bare Pt(111), reaction MoCl5 → MoCl4* + Cl* at a full inhibitor layer of butanal (bound by butanal → C4H7O* + ½ H2; 5.4 per nm²), 1.67 nm² cell, gas at 10 Pa; transition-state theory on r2SCAN+rVV10 (remark: not checked against measurements; the adsorbed precursor is ionized, so this holds only at about one per cell; the inhibitors move aside, over an unknown barrier; the reference layer relaxed to a lower form; with estimated vibrations); Arrhenius activation energy at 400 °C, relative to the adsorbed state: 1.35 eV; lg(A/s⁻¹) for the forward reaction of the adsorbed reactant, T = 400 °C: 11.9; log10 of the surface reaction rate constant relative to the adsorbed state, k in s⁻¹, T = 400 °C: 1.8; log10 of the forward turnover frequency in s⁻¹ at 400 °C, neglecting the reverse reaction: -5.0
amorphous HfO2 with 6.7 OH per nm², reaction O-H* + InCp → O-In* + CpH (InCp = (cyclopentadienyl)indium) at a full inhibitor layer of (dimethylamino)trimethylsilane (bound by SiMe3(NMe2) + H* → SiC3H9* + C2H7N; 2.5 per nm²), 1.19 nm² cell, gas at 10 Pa; transition-state theory on HSE06-D3(BJ)//r2SCAN+rVV10 (remark: not checked against measurements; one patch of a glass that a learned potential made; with estimated vibrations); Arrhenius activation energy at 250 °C, relative to the adsorbed state: 1.03 eV; log10 of the surface reaction rate constant relative to the adsorbed state, k in s⁻¹, T = 250 °C: 2.6; log10 of the backward rate constant (s⁻¹) at 250 °C: 4.5; Arrhenius activation energy for desorption of the gaseous product at 250 °C: 0.46 eV; decadic logarithm of the rate constant for release of the gaseous product from the surface in s⁻¹ at 250 °C: 11.5; lg of the reactive collision probability at the surface at 250 °C: -7.3
hydroxylated wz-ZnO(0001) slab with a bridging OH surface density of 5.6 nm⁻², reaction [C6H5N]H* + MoCl5 → [C6H5N]MoCl4* + HCl at a full inhibitor layer of aniline (bound by aniline + OH* → C6H6N* + H2O; 4.9 per nm²), 1.44 nm² periodic slab, gas held at 10 Pa; transition-state theory on HSE06-D3(BJ)//r2SCAN+rVV10 (remark: not checked against measurements; from a constrained structure, not a true saddle; the adsorbed precursor is ionized, so this holds only at about one per cell; the polar slab has an unscreened field; with estimated vibrations); Arrhenius activation energy at 400 °C, relative to the adsorbed state: 4.12 eV; log10 of the surface reaction rate constant relative to the adsorbed state, k in s⁻¹, T = 400 °C: -18.8
clean CoSi$_2$(111) terminated by a Si-Co-Si trilayer, reaction MoCl5 → MoCl4* + Cl* at a full inhibitor layer of aniline (bound by aniline → C6H6N* + H*; 3.6 per nm²), 1.10 nm² periodic slab, gas held at 10 Pa; transition-state theory on rev-vdW-DF2//r2SCAN+rVV10 (remark: not checked against measurements; an unconfirmed saddle; the adsorbed precursor is ionized, so this holds only at about one per cell; with estimated vibrations); Arrhenius activation energy at 400 °C, relative to the adsorbed state: 0.53 eV; log10 of the surface reaction rate constant relative to the adsorbed state, k in s⁻¹, T = 400 °C: 7.3; log10 of the forward turnover frequency in s⁻¹ at 400 °C, neglecting the reverse reaction: 0.7
α-cristobalite SiO2(101) with 4.9 single silanols per nm², reaction O-H* + Ru(tmm)(CO)3 → O-Ru(CO)3(tmm·H)* (Ru(tmm)(CO)3 = tricarbonyl(trimethylenemethane)ruthenium) at a full inhibitor layer of (dimethylamino)trimethylsilane (bound by SiMe3(NMe2) + H* → SiC3H9* + C2H7N; 2.5 per nm²), 1.63 nm² cell, gas at 10 Pa; transition-state theory on optB88-vdW//r2SCAN+rVV10 (remark: not checked against measurements; from a constrained structure, not a true saddle; with estimated vibrations); Arrhenius activation energy at 250 °C, relative to the adsorbed state: 2.22 eV; log10 of the surface reaction rate constant relative to the adsorbed state, k in s⁻¹, T = 250 °C: -8.9; log10 of the backward rate constant (s⁻¹) at 250 °C: 5.0; log10 of the forward turnover frequency in s⁻¹ at 250 °C, neglecting the reverse reaction: -17.4
clean Cu(111) surface, reaction Ru(C6H6)(chd) → C12H13Ru* + H* (by C-H scission; Ru(C6H6)(chd) = (benzene)(1,3-cyclohexadiene)ruthenium) at a full inhibitor layer of aniline (bound by aniline → C6H6N* + ½ H2; 5.4 per nm²), less one molecule per cell,, 1.48 nm² periodic slab, gas held at 10 Pa; transition-state theory on optB88-vdW//r2SCAN+rVV10 (remark: not checked against measurements; a higher saddle may lie on the way; an unconfirmed saddle; with estimated vibrations); Arrhenius activation energy at 250 °C, relative to the adsorbed state: 3.40 eV; log10 of the surface reaction rate constant relative to the adsorbed state, k in s⁻¹, T = 250 °C: -19.2; lg of the reactive collision probability at the surface at 250 °C: -30.2
bare Rh(111), reaction Ru(tmm)(CO)3 → C7H5O3Ru* + H* (by C-H scission; Ru(tmm)(CO)3 = tricarbonyl(trimethylenemethane)ruthenium) at a full inhibitor layer of (dimethylamino)trimethylsilane (bound by SiMe3(NMe2) → SiC5H14N* + ½ H2; 2.0 per nm²), less one molecule per cell,, 0.99 nm² cell, gas at 10 Pa; transition-state theory on optB88-vdW//r2SCAN+rVV10 (remark: not checked against measurements; crowded by its periodic images; its electronic state is in doubt; r2SCAN+rVV10's magnetism here may be an artefact; with estimated vibrations); Arrhenius activation energy at 250 °C, relative to the adsorbed state: 0.48 eV; log10 of the surface reaction rate constant relative to the adsorbed state, k in s⁻¹, T = 250 °C: 8.5
dimerized Si(100)-(2×1) surface saturated with one H atom per dimer atom, reaction C4H10O3P* + H2O → BuPO3H2 + OH* at a full inhibitor layer of butylphosphonic acid (bound by BuPO3H2 + H* → PC4H10O3* + H2; 5.1 per nm²), 1.18 nm² periodic slab, gas held at 10 Pa; transition-state theory on optB88-vdW//r2SCAN+rVV10 (remark: r2SCAN+rVV10 missed its lab check on layers' densities and losses); Arrhenius activation energy at 250 °C, relative to the adsorbed state: 0.92 eV; log10 of the surface reaction rate constant relative to the adsorbed state, k in s⁻¹, T = 250 °C: 3.1; log10 of the backward rate constant (s⁻¹) at 250 °C: 0.4; Arrhenius activation energy for desorption of the gaseous product at 250 °C: 1.39 eV; decadic logarithm of the rate constant for release of the gaseous product from the surface in s⁻¹ at 250 °C: 7.4; lg of the reactive collision probability at the surface at 250 °C: -9.9